Compound  Symmetry  Theory  Remark  Energy relative to the composition-weighted average of CuInSnTe<sub>4</sub> and CuInSnSe<sub>4</sub> in their I-4 forms [meV atom⁻¹]
CuInSnTe<sub>2</sub>Se<sub>2</sub>  P1, triclinic  revTPSS  doubtful: it includes the strain energy of another functional's geometry  6.001